Calculated properties

Compound	Space group	Method	Calculated VBM–CBM gap [eV]	lab value
barium stannate	R-3, rhombohedral	r2SCAN	3.48	BaSnO3 (perovskite, Pm-3m): band gap 3.1 eV
boron suboxide	Cmcm, orthorhombic	HSE06	2.77	-